| Crystal | System | Functional | Remark | Result |
|---|---|---|---|---|
| V_O with added H near the a-Al2O3/a-InGaZn4O7 interface | in the amorphous InGaZn4O7, 1.0 Å away from interface 1 | r²SCAN | one site in one model; one charge is only metastable; the glass itself may hold the carrier; the passivant doesn't stay bonded at the defect; includes a wider rearrangement of the stack; its depth differs with its charge; the same calculation in HSE06 missed its lab check | defect level (+3/+1) above E_V of a-InGaZn4O7 1.33 eV |
| oxygen vacancy near the a-HfO2/a-InGaZn4O7 interface | at a depth of 2.0 Å in amorphous InGaZn4O7 from interface 2, with 1 Ga, 1 In and 2 Zn nearest neighbors | TASK | one site in one model; a metastable level in HSE06; the glass itself may hold the carrier; includes a wider rearrangement of the stack; not converged with the cell's size; the same calculation in HSE06 missed its lab check | defect level (+1/0) above E_V of a-InGaZn4O7 0.97 eV |